Simulation summary

We ran Boltzmann equation in r2SCAN+rVV10 on vanadium(II) sulfide (VS) in P6₃/mmc (temperature: 300) (remark: without scattering by spins) and found that its average κ_lat (r2SCAN+vdW, 300 K) is 25.4 W/mK, its smallest principal value of the lattice thermal conductivity tensor at 300 K from the Boltzmann transport equation with r²SCAN is 23.13 W/mK and its κ_L,max/κ_L,min at 300 K (r2SCAN, BTE) is 1.29.